[HSE06 on r2SCAN geometries] In2O3 (Ia-3) at a substitutional W doping level of 1.9×10²¹/cm³ (6.25% of In positions), neutral dopants periodically arranged on sites of symmetry 2 with 6-fold oxygen coordination, undoped lattice constants from r2SCAN, SOC omitted (remark: not checked against measurements; another form is close in energy, and other methods may prefer it; unreliable, as the coarse k-mesh may polarize the carriers falsely): minority-spin VBM minus majority-spin VBM = 0.013 eV, minority-spin CBM minus majority-spin CBM = -0.095 eV